compound, space group, method, calculated direct band gap [eV]
TlAuS2, C2/m, hybrid DFT (HSE06), 0.63
MgSn2Cl6, R3, hybrid DFT (HSE06), 4.63